First-principles data

r2SCAN predicts that LiInO (P4/mmm) (under biaxial strain of -1.5% in the (001) plane) has a volume of 12.9 A^3/atom.